- CaAu11Al (C2/m): r²SCAN ρλ along the worst axis 21.8 ×10⁻¹⁶ Ω m²
- Pd2Au6Ga (P-1, No. 2): r²SCAN occupation n_4p per Ga atom 2.3, DOS-weighted average of E − EF over occupied Ga 4p states -4.40 eV
- Ca2RhIr3P4 (P-4m2, No. 115): r²SCAN g(EF) 0.33 per eV per atom
- aluminum selenide (P3m1, No. 156): HSE theoretical Eg^dir 2.66 eV, theoretical Eg (with SOC) 2.10 eV; vs observed: Al2Se3 (wurtzite, P63mc): band gap 3.1 eV (298 K); Al2Se3 (α): band gap 3.1 eV